We ran r2SCAN+rVV10 on a single Al atom adsorbed at the B step edge (triangular microfacet) of Cu(111) (remark: this method missed its lab check on metal adatoms; the adatom is metastable, as it's lower once it enters or rearranges the surface) and found that its adsorption energy of the adatom attached to the step from the lower terrace, free-atom reference (negative = bound) is -4.278 eV.